Calculated properties

Q: What does MS0 give for PtCoNiCu3 (space group Cm, monoclinic) (remark: doubtful: it includes the strain energy of another functional's geometry)?
A: The formation energy is -0.05 eV/atom.

Q: What does DFT-PBEsol give for the point defect Cr_{Ge} in GeSe2 (germanium diselenide) (space group I-42d, tetragonal) (1 in 10)?
A: The total spin magnetic moment of the cell is 2 μ_B and the largest atomic spin magnetic moment is 1.868 μ_B.

Task: estimate the DFT-r2SCAN result for a (10-10) slab of Mo2Zn (about 12 Å thick ({211} on the underlying cubic axes), with W for the outermost Mo).
Answer: near-Fermi-level density of states (DOS, window half-width ≈ 0.2 eV) 0.722 states/eV per atom

Q: What does PBEsol+DMFT give for ordered TaW0.5Mo0.5P2 (space group P-6m2, hexagonal)?
A: The largest local d moment surviving at long times in the paramagnet is 0.069 μ_B and the max. d-shell μ_inst is 1.735 μ_B.

Q: What does DFT-PBEsol give for the point defect Ag_{Ir} in IrPd3Al4 (space group R3, rhombohedral) (1 in 4)?
A: The near-Fermi-level density of states (DOS, window half-width ≈ 0.4 eV) is 0.337 states/eV per atom.

Q: What does DFT-HSE06 give for Mg3YCu3 (space group P63/m, hexagonal)?
A: The near-Fermi-level density of states (DOS, window half-width ≈ 0.4 eV) is 0.378 states/eV per atom.

Task: estimate the DFT (LDA) result for MgAl2Se2Te2 (space group C2, monoclinic).
Answer: volume 27.6 Å^3/atom

Q: What does DFT-PBEsol give for CsClF6 (space group R-3m)?
A: The volume is 18.1 Å^3/atom.

Q: What does DFT-r2SCAN give for the point defect N_{i}^× in YRuAl11 (space group P-1, triclinic) (26-atom cell)?
A: The near-Fermi-level density of states (DOS, window half-width ≈ 0.4 eV) is 0.352 states/eV per atom.

Q: What does DFT-r2SCAN give for Ta2Mo (space group C2/m, monoclinic)?
A: The near-Fermi-level density of states (DOS, window half-width ≈ 0.2 eV) is 0.806 states/eV per atom.

Task: estimate the DFT-PBEsol result for the point defect Nb_{W} in WMo5Co7 (space group R3m, rhombohedral) (1 in 4) (remark: doubtful).
Answer: total spin magnetic moment of the cell 5.847 μ_B

Q: What does DFT-PBEsol give for a TaPd3(10-10) slab (space group P63/mmc, hexagonal) (14.2 Å film)?
A: The near-Fermi-level density of states (DOS, window half-width ≈ 0.2 eV) is 0.605 states/eV per atom.